DFT results

Compound; Case; Theory; Remark; Result
dried amorphous SiO2 substrate with exposed, strained silicon sites and 1.4 × 10¹⁴ free OH groups per cm²; "C atom (in C11H13Hf; bonded to H, 2 C and Hf; one of 10 alike) of reacted HfCp2Me2 (split into C11H13Hf (on O) and CH3 (on Si)), adsorbed at a surface density of 0.69 × 10¹⁴ per cm²"; PBEsol ΔSCF on r2SCAN+rVV10 geometries; "not checked against measurements; one small patch, and a learned potential made the glass; the surface is metastable, as it has a lower form; other products may be lower"; core-level C 1s binding-energy shift (relative to C bonded to H, 2 C and Hf in gaseous HfCp2Me2) 0.05 eV
amorphous Al2O3 with 7.2 OH groups/nm²; C atom (bonded to 3 H and C) of intact adsorbed RuCpEt(CO)2, adsorbed at a surface density of 0.90 × 10¹⁴ per cm²; PBEsol ΔSCF on r2SCAN+rVV10 geometries; "not checked against measurements; one small patch, and a learned potential made the glass; the surface is metastable, as it has a lower form"; core-level C 1s binding-energy shift (relative to C bonded to 3 H and C in gaseous RuCpEt(CO)2) -0.36 eV
Cl–Si(100)(2×1) with one Si–Cl bond per dimer atom; "C atom (in C2H6Ga; bonded to 3 H and Ga; one of 2 alike) of reacted GaMe3 (split into C2H6ClGa (with Cl from the slab, with no bond to the surface) and CH3 (on Si)), adsorbed at a surface density of 0.85 × 10¹⁴ per cm²"; r2SCAN ΔSCF on r2SCAN+rVV10 geometries; "not checked against measurements; other products may be lower"; "shift in carbon 1s binding energy from that of carbon bonded to 3 H and Ga in trimethylgallium vapour -0.38 eV; initial-state part of the C 1s shift (relative to C bonded to 3 H and Ga in gaseous GaMe3) 0.83 eV; final-state (screening) part of the C 1s shift (relative to C bonded to 3 H and Ga in gaseous GaMe3) -1.21 eV"
clean (111) surface of iridium; "C atom (bonded to H, C and N, and to Ir of the surface; one of 2 alike) of intact adsorbed pyrrole, adsorbed at a surface density of 0.98 × 10¹⁴ per cm²"; RPBE ΔSCF on r2SCAN+rVV10 geometries; not checked against measurements; core-level C 1s binding-energy shift (relative to C bonded to H, N and C in gaseous pyrrole, after adding the adsorbate-free surface's work function) 0.10 eV